Crystal, Symmetry, System, Method, Remark, Result
trigonal K3H2Cl, P-3m1, -, SevenNet-0 (machine-learned potential), -, cell volume per atom 26.6 A^3/atom
orthorhombic MgCrGaS4, Imma, "point defect Ga_Cr (q = 0), 28-atom supercell", DFT-PBEsol, -, net magnetic moment of the simulation cell (spin only) 9 Bohr magnetons; maximum local spin moment 2.718 Bohr magnetons
cubic ZrNH(110) surface, F-43m, film thickness 8.8 Å, DFT (LDA), doubtful: it includes the strain energy of another functional's geometry, surface energy γ 1.61 J/m2
tetragonal Mg6LaSc, P4/mmm, "point defect Sc_La (q = 0), 32-atom supercell", r²SCAN+D3(BJ), -, DOS near EF (about ±0.4 eV) 0.503 states/eV per atom